## CSi3 (space group P3m1)
r²SCAN+rVV10 results
mean density of states in a window of roughly ±0.4 eV centred on EF: 0.157 states/eV per atom